r²SCAN run on BaSrIn in Pnma finished: size of the Sr NMR quadrupolar coupling C_Q = 13.9 MHz, highest nuclear quadrupole resonance frequency of strontium = 2.30 MHz, In-site V_zz = 6.58 ×10²¹ V/m², indium electric field gradient (EFG) asymmetry parameter = 0.96, size of the In NMR quadrupolar coupling C_Q = 123 MHz, highest nuclear quadrupole resonance frequency of indium = 18.8 MHz
r2SCAN+rVV10 run on NaCrGeS₃ in P2₁/m finished: size of the Cr NMR quadrupolar coupling C_Q = 1.56 MHz, highest nuclear quadrupole resonance frequency of chromium = 0.812 MHz, Ge-site V_zz = -10.3 ×10²¹ V/m², germanium electric field gradient (EFG) asymmetry parameter = 0.10, size of the Ge NMR quadrupolar coupling C_Q = 48.9 MHz, highest nuclear quadrupole resonance frequency of germanium = 8.14 MHz
r²SCAN run on ScZr4 in I4/m finished: size of the Zr NMR quadrupolar coupling C_Q = 3.38 MHz, highest nuclear quadrupole resonance frequency of zirconium = 1.01 MHz
r2SCAN+rVV10 run on C19H17ClO in P21 finished: size of the Cl NMR quadrupolar coupling C_Q = 68.4 MHz, highest nuclear quadrupole resonance frequency of chlorine = 34.3 MHz
r2SCAN+rVV10 run on SrCaN in P21/m finished: size of the Ca NMR quadrupolar coupling C_Q = 1.52 MHz, highest nuclear quadrupole resonance frequency of calcium = 0.307 MHz, N-site V_zz = 1.13 ×10²¹ V/m², nitrogen electric field gradient (EFG) asymmetry parameter = 0.06, size of the N NMR quadrupolar coupling C_Q = 0.559 MHz, highest nuclear quadrupole resonance frequency of nitrogen = 0.427 MHz
r²SCAN run on Ti5Ta2Al2 in C2/m finished: size of the Al NMR quadrupolar coupling C_Q = 3.41 MHz, highest nuclear quadrupole resonance frequency of aluminum = 1.02 MHz
r2SCAN+rVV10 run on Sr2PdSb in P21/m finished: size of the Sb NMR quadrupolar coupling C_Q = 97.2 MHz, highest nuclear quadrupole resonance frequency of antimony = 29.1 MHz
r2SCAN+rVV10 run on CsNaGa₂Cl₈ in R3̄ finished: size of the Na NMR quadrupolar coupling C_Q = 0.142 MHz, highest nuclear quadrupole resonance frequency of sodium = 0.071 MHz, Ga-site V_zz = -0.092 ×10²¹ V/m², gallium electric field gradient (EFG) asymmetry parameter = 0.00, size of the Ga NMR quadrupolar coupling C_Q = 0.381 MHz, highest nuclear quadrupole resonance frequency of gallium = 0.191 MHz
r²SCAN run on La₂PdZn₄Ga₃ in P4̄m2 finished: size of the Pd NMR quadrupolar coupling C_Q = 158 MHz, highest nuclear quadrupole resonance frequency of palladium = 47.5 MHz
r²SCAN run on KNaLaNbO5 in P4/nmm finished: size of the Na NMR quadrupolar coupling C_Q = 1.61 MHz, highest nuclear quadrupole resonance frequency of sodium = 0.807 MHz, La-site V_zz = 0.87 ×10²¹ V/m², lanthanum electric field gradient (EFG) asymmetry parameter = 0.00, size of the La NMR quadrupolar coupling C_Q = 4.32 MHz, highest nuclear quadrupole resonance frequency of lanthanum = 0.925 MHz
r²SCAN run on SrCaSn(PO₄)₂ in P2₁/m finished: size of the Ca NMR quadrupolar coupling C_Q = 2.14 MHz, highest nuclear quadrupole resonance frequency of calcium = 0.424 MHz, Sn-site V_zz = -32.4 ×10²¹ V/m², tin electric field gradient (EFG) asymmetry parameter = 0.03
r²SCAN run on HfZr₃Sb₂ in P4̄m2 finished: size of the Sb NMR quadrupolar coupling C_Q = 27.7 MHz, highest nuclear quadrupole resonance frequency of antimony = 7.62 MHz
r²SCAN run on ScNbSnC in P6̄m2 finished: size of the Nb NMR quadrupolar coupling C_Q = 19.9 MHz, highest nuclear quadrupole resonance frequency of niobium = 3.32 MHz, C-site V_zz = -0.18 ×10²¹ V/m², carbon electric field gradient (EFG) asymmetry parameter = 0.00
r²SCAN run on La₂Ni₃CuGe₄ in P4̄m2 finished: size of the Cu NMR quadrupolar coupling C_Q = 0.742 MHz, highest nuclear quadrupole resonance frequency of copper = 0.371 MHz
r2SCAN+U run on Sr₂V(BO₃)₂ in R3̄m finished: size of the V NMR quadrupolar coupling C_Q = 0.645 MHz, highest nuclear quadrupole resonance frequency of vanadium = 0.138 MHz, B-site V_zz = 2.77 ×10²¹ V/m², boron electric field gradient (EFG) asymmetry parameter = 0.00, size of the B NMR quadrupolar coupling C_Q = 2.72 MHz, highest nuclear quadrupole resonance frequency of boron = 1.36 MHz
r²SCAN run on CaCu₄P₃ in P4/mmm finished: size of the Cu NMR quadrupolar coupling C_Q = 5.66 MHz, highest nuclear quadrupole resonance frequency of copper = 3.26 MHz